First-principles data

## Al(CH3)3I* + TiI3* → Al(CH3)2I* + Ti(CH3)I3* on Al3Ti(110) (Al termination)
harmonic transition-state theory on optB88-vdW//rev-vdW-DF2 results
remark: the same calculation in rev-vdW-DF2 missed its lab check on barriers; only an estimate, as no saddle converged
log10 of the forward rate constant in s⁻¹ (200 °C, per site at unit coverages): 7.4
log10 of the forward rate constant in s⁻¹ (300 °C, per site at unit coverages): 8.3
log10 of the forward rate constant in s⁻¹ (400 °C, per site at unit coverages): 8.9

## Fe + Ga system (two neutral atoms in free space), spin treatment: unrestricted, state: lowest found
scalar-relativistic MP2 results
remark: less sure, as one determinant describes the pair poorly; unlike r2SCAN's
net number of unpaired spins (1.6 Å apart): 5

## amorphous SiO$_2$ with a surface OH concentration of 4.1 per nm², reaction O-H* + O-Si(OEt)3* → (O)2Si(OEt)2* + EtOH (later ligand exchange; following O-H* + Si(OEt)4 → O-Si(OEt)3* + EtOH; the grafted Si is bonded to one O of the surface), in-plane supercell area 1.45 nm²
ωB97M-V//r2SCAN+rVV10 with a CCSD(T) cluster correction results
remark: r2SCAN+rVV10 missed its lab check on barriers; one patch of a glass that a learned potential made
activation barrier: 1.41 eV
reverse barrier (from the adsorbed products): 0.90 eV

## homogeneous gas reaction Al(CH$_3$)$_2$Cl + SiH$_2$ → Al(SiH$_2$CH$_3$)(CH$_3$)Cl (bond insertion)
PW6B95-D3(BJ)//ωB97X-D3(BJ) results
reaction enthalpy at 298 K: -225.1 kJ/mol

## oxygen-deficient ferroelectric o-phase Hf$_{0.5}$Zr$_{0.5}$O$_2$ (Pca2_1), uncompensated, O-site vacancy fraction 3.12%, (111) thin film under +2% epitaxial strain, equal biaxial, one Hf$_{16}$Zr$_{16}$O$_{62}$ SQS supercell, single-domain, Cartesian 1 along the longest lattice vector of the polar cell, 3 along +P with fluorite as the zero of polarization
r2SCAN+rVV10 results
remark: not checked against measurements
piezoelectric constant e33: -1.75 C/m²
piezoelectric constant e31: -2.14 C/m²
piezoelectric constant e32: -1.74 C/m²
piezoelectric constant e15: -0.35 C/m²
piezoelectric constant e24: 0.68 C/m²

## unsupported monoclinic θ-Al$_2$O$_3$(100) film (C2/m, 6 cation layers), 2 HF adsorbed per side per 33 Å², (2×1) surface unit cell, indices of the 11.8 × 2.9 × 5.6 Å bulk cell
r2SCAN+rVV10 results
remark: not checked against measurements
mean bond length of H2O bound to 1 cation (at the surface): 1.91 Å
mean Bader charge of H2O bound to 1 cation (at the surface): 0.00 e

## formation of Ru(CH$_3$C(O)CHC(CH$_2$)O)(acac)* and OH* from Ru(acac)2* and O* on Ru(10$\bar{1}$5), acac: acetylacetonate
rev-vdW-DF2 results
remark: this method puts whole depositions too far uphill
reaction energy (each species adsorbed separately): -0.31 eV

## oxygen vacancy in a TiN(111)/m-HfO$_2$(001)/TiN(111) electrode stack, mixed Hf/Ti site (2 Hf, 1 Ti), 2.1 Å from the electrode's outermost plane at interface 1, 6.3×10¹³ cm⁻²
PBEsol results
remark: one site in one model; not checked against measurements
formation energy at the electrode's Fermi level (against O2 molecules): 5.84 eV
scavenging energy to move this site's O into the electrode (negative if favourable) (on an inner site of the electrode's N, which is pushed towards the interface or into it): 5.68 eV
scavenging energy to move this site's O into the electrode (negative if favourable) (in a vacancy of N that the electrode already has): 1.28 eV
energy to move this site's O to the nearer interface (negative if favourable): 0.72 eV

## monoclinic HfO2 [P21/c], Mg on Hf's site next to a vacancy of O, in its lowest form at each charge
r2SCAN results
remark: not checked against measurements
relaxation volume (charge -1, Fermi level at the valence band top): 0.0 Å³
relaxation volume (charge -1, Fermi level at the conduction band bottom): -0.9 Å³

## reaction SiHCl$_2$I(g) + e⁻ → SiCl$_2$I⁺(g) + H⁻(g) + e⁻
CCSD(T)//ωB97X-D3(BJ) results
remark: not checked against measurements
thermochemical threshold energy at 0 K: 10.64 eV

## the aqueous reaction CH3COOH + In(OH)2(OIn(OH)2(H2O))(H2O) → In(OH)2(OC(O)(CH3))(H2O) + In(OH)3(H2O), undissociated molecules at 1 mol/L in pure water, no explicit solvent
PBE0-D3(BJ)/SMD//B3LYP-D4 results
remark: checked against only a few measurements
Gibbs energy of reaction at 25 °C: 9.1 kJ/mol

## (Ca, Si)-codoped w-Al$_{0.67}$Sc$_{0.33}$N with Ca on 4.17% and Si on 4.17% of cation sites, cell and ions relaxed to zero stress, single Al$_{28}$Sc$_{16}$Si$_2$Ca$_2$N$_{48}$ SQS cell
r2SCAN+rVV10 results
remark: this method missed its lab check
optical permittivity perpendicular to c: 5.02
optical permittivity along c: 5.24